First-principles data

LAK with a full core hole on r²SCAN geometries run on InGaZnO₄ with an amorphous structure, O atom (neighbours Ga at 1.84 Å (which has 4 O), Ga at 1.95 Å (5 O), In at 2.12 Å (6 O)), quench 7, defect-free, rearranged to lower energy, 1 eV broadening, energies calibrated to expt. ZnO peak (remark: not checked against measurements; a learned potential made the glass) finished: absolute height of the 1st of 3 peaks in the oxygen K-edge absorption spectrum = 0.96 Mb, O K-edge XAS intensity at the top of peak 2 of 3 (as a cross section) = 0.76 Mb, O K-edge XANES peak cross-section (peak 3 of 3) = 0.66 Mb
RPBE//r²SCAN+rVV10 run on α-cristobalite SiO₂(101) with 4.9 Q3 silanols (single Si-OH) per nm², reaction O-SiMe3* + ZrCl4 → O-ZrCl3* + SiMe3Cl (inhibitor's displacement; following O-H* + SiMe3(NMe2) → O-SiMe3* + HNMe2; the grafted Si is bonded to one O of the surface), surface supercell of 1.63 nm² (remark: not checked against measurements; a higher saddle may lie on the way) finished: energy barrier measured from the adsorbed state = 2.01 eV, TS energy vs. separated reactants = 2.57 eV, Ea,rev (from adsorbed products) = 1.87 eV, overall activation energy, largest rise from any state to a later one, with desorption included = 2.57 eV